| Formula | Symmetry | Theory | Remark | Magnetic moment [μB per atom] |
|---|---|---|---|---|
| Ag2BaMnO8V2 | P-3 | r2SCAN+U | the magnetic order is undecided | 0.36 |
| B2FeO4 | P-1 | r2SCAN+U | - | 0.00 |
| Th3IrSe2 | Immm | r²SCAN | - | 0.00 |
| Ti(SO4)2 | Pnma | r²SCAN | - | 0.00 |
| AuPt | R-3m | r2SCAN+rVV10 | - | 0.00 |
| La2CdGe3 | Pnma | GGA-PBEsol | - | 0.00 |
| As3GeW2 | P-4m2 | r²SCAN | - | 0.21 |
| CsO3 (cesium ozonide) | P2_1/c | r²SCAN | the magnetic order is undecided | 0.00 |
| NaO8W2Y | I-4 | r²SCAN | - | 0.00 |
| GeMn3Ti2 | P6_3/mmc | r²SCAN | the magnetic order is undecided | 0.18 |
| Mg6MnO8Zn | P4/mmm | r2SCAN+U | - | 0.00 |
| NaCuZrS3 | Pnma | r²SCAN | - | 0.00 |
| MgNTi3 | Pm-3m | r²SCAN | - | 0.00 |
| Rh4In3Ga | Im-3m | r2SCAN+rVV10 | - | 0.00 |
| CNbZr2 | C2/m | r²SCAN | - | 0.00 |
| BiSc2Tm | Cmcm | r²SCAN | 4f moments left out; the magnetic order is undecided | 0.37 |
| CsNdO2 | P6_3/mmc | r²SCAN | 4f moments left out | 0.00 |
| Bi2Ca4O9 | P-3c1 | r²SCAN | - | 0.00 |
| HgCd7Te8 | F-43m | r2SCAN+rVV10 | - | 0.00 |
| N2WY | Pnma | r2SCAN+rVV10 | - | 0.00 |
| Be2MgTe3 | Cc | HSE | - | 0.00 |
| AgKSe | P4/nmm | r²SCAN | - | 0.00 |
| AgCaSr | P2_1/c | r²SCAN | - | 0.00 |
| Cu2GeHgSe2Te2 | C2 | r2SCAN+rVV10 | - | 0.00 |